LAK on r2SCAN geometries gives a Zn atom (bonded to 4 O; 3.28 Å from the defect) at interstitial H (charge -1; as H on metal; nearest metals Zn at 1.7 Å, In at 1.8 Å, Ga at 2.5 Å, Zn at 3.3 Å and Zn at 3.3 Å) in a-InGaZnO4 cooled at a rate of 270 × 10¹² K/s (remark: such values missed their lab check; a learned potential made the glass; usually not the lowest form at this charge) a ⁶⁷Zn NMR quadrupolar coupling parameter C_Q of -15.9 MHz.